{"compound": "RuCaO2S", "space_group": "P4/mmm", "method": "MACE-MPA-0 (machine-learned potential)", "Voigt–Reuss–Hill shear modulus [GPa]": 30.76, "Young's modulus (Voigt–Reuss–Hill average) [GPa]": 82.18, "single-crystal elastic constant C11 [GPa]": 245.9, "single-crystal elastic constant C12 [GPa]": 154.6, "single-crystal elastic constant C13 [GPa]": 40.24, "single-crystal elastic constant C33 [GPa]": 55.01}
{"compound": "ordered Mo0.5W0.5TiO4", "space_group": "Cm", "method": "PET-MAD-S 1.6 (machine-learned potential)", "Voigt–Reuss–Hill shear modulus [GPa]": 66.60, "Young's modulus (Voigt–Reuss–Hill average) [GPa]": 176.7, "VRH Poisson's ratio": 0.327, "polycrystalline P-wave velocity [km s⁻¹]": 6.732, "polycrystalline transverse sound velocity [km s⁻¹]": 3.416, "Debye temperature derived from elastic moduli [K]": 495.1}
{"compound": "antiperovskite GaCr3N", "method": "PET-OMat-S (machine-learned potential)", "Voigt–Reuss–Hill shear modulus [GPa]": 81.91, "Young's modulus (Voigt–Reuss–Hill average) [GPa]": 215.8, "single-crystal elastic constant C11 [GPa]": 353.4, "single-crystal elastic constant C12 [GPa]": 118.0, "single-crystal elastic constant C44 [GPa]": 64.04, "VRH Poisson's ratio": 0.317}
{"compound": "CaAl2Si2-type Cd2BaAs2", "method": "PBE", "Voigt–Reuss–Hill shear modulus [GPa]": 26.34, "Young's modulus (Voigt–Reuss–Hill average) [GPa]": 65.99, "single-crystal elastic constant C11 [GPa]": 85.99, "single-crystal elastic constant C12 [GPa]": 25.72, "single-crystal elastic constant C13 [GPa]": 25.23}
{"compound": "ordered YSc0.5Al0.5N2", "space_group": "R3m", "method": "MACE-MPA-0 (machine-learned potential)", "Voigt–Reuss–Hill shear modulus [GPa]": 104.9, "Young's modulus (Voigt–Reuss–Hill average) [GPa]": 264.7, "single-crystal elastic constant C11 [GPa]": 333.0, "single-crystal elastic constant C12 [GPa]": 131.2, "single-crystal elastic constant C13 [GPa]": 90.15, "single-crystal elastic constant C33 [GPa]": 374.9}
{"compound": "ordered CdS0.25Se0.25Te0.5", "space_group": "P3m1", "method": "MACE-MPA-0 (machine-learned potential)", "Voigt–Reuss–Hill shear modulus [GPa]": 12.61, "Young's modulus (Voigt–Reuss–Hill average) [GPa]": 34.00, "single-crystal elastic constant C11 [GPa]": 54.76, "single-crystal elastic constant C12 [GPa]": 30.59, "single-crystal elastic constant C13 [GPa]": 24.95, "single-crystal elastic constant C33 [GPa]": 64.57}
{"compound": "B1 yttrium nitride", "method": "optB88-vdW", "Voigt–Reuss–Hill shear modulus [GPa]": 125.0, "Young's modulus (Voigt–Reuss–Hill average) [GPa]": 299.5, "single-crystal elastic constant C11 [GPa]": 333.0, "single-crystal elastic constant C12 [GPa]": 81.78, "single-crystal elastic constant C44 [GPa]": 124.5}
{"compound": "SnCdS2", "space_group": "R3m", "method": "PET-OMAD-S+D3(BJ) (machine-learned potential)", "Voigt–Reuss–Hill shear modulus [GPa]": 11.34, "Young's modulus (Voigt–Reuss–Hill average) [GPa]": 30.48, "single-crystal elastic constant C11 [GPa]": 50.01, "single-crystal elastic constant C12 [GPa]": 26.36, "single-crystal elastic constant C13 [GPa]": 23.75, "single-crystal elastic constant C33 [GPa]": 45.68}
{"compound": "trirutile lithium hexafluorotitanate", "method": "PET-OMat-S+D3(BJ) (machine-learned potential)", "Voigt–Reuss–Hill shear modulus [GPa]": 32.21, "Young's modulus (Voigt–Reuss–Hill average) [GPa]": 81.13, "single-crystal elastic constant C11 [GPa]": 91.31, "single-crystal elastic constant C12 [GPa]": 49.46, "single-crystal elastic constant C13 [GPa]": 30.19, "single-crystal elastic constant C33 [GPa]": 103.8}
{"compound": "GeSi2", "space_group": "Imma", "method": "PET-MAD-S 1.6 (machine-learned potential)", "Voigt–Reuss–Hill shear modulus [GPa]": 50.99, "Young's modulus (Voigt–Reuss–Hill average) [GPa]": 126.4}
{"compound": "SnHfGe2O8", "space_group": "Cmm2", "method": "SevenNet-l3i5 (machine-learned potential)", "Voigt–Reuss–Hill shear modulus [GPa]": 103.2, "Young's modulus (Voigt–Reuss–Hill average) [GPa]": 263.1, "VRH Poisson's ratio": 0.275, "polycrystalline P-wave velocity [km s⁻¹]": 6.871, "polycrystalline transverse sound velocity [km s⁻¹]": 3.826, "Debye temperature derived from elastic moduli [K]": 566.9}
{"compound": "SrHfSi3O9", "space_group": "P-6c2", "method": "MACE-MPA-0 (machine-learned potential)", "Voigt–Reuss–Hill shear modulus [GPa]": 52.21, "Young's modulus (Voigt–Reuss–Hill average) [GPa]": 134.0, "single-crystal elastic constant C11 [GPa]": 163.0, "single-crystal elastic constant C12 [GPa]": 61.42, "single-crystal elastic constant C13 [GPa]": 72.43, "single-crystal elastic constant C33 [GPa]": 194.8}